With GW (G0W0@r2SCAN), we obtain for NaBiHf₂O₆ in Imm2, No. 44 a calculated energy band gap of 4.7 eV.
With OFR2, we obtain for Fe₆GeSi in P4/mmm, No. 123 a maximum local magnetic moment of 2.61 μ_B, a μ0M of 1.37 T, an abs(P(EF)) of 22 % and a FM stabilisation energy against the most favourable competing order of 114 meV per magnetic atom.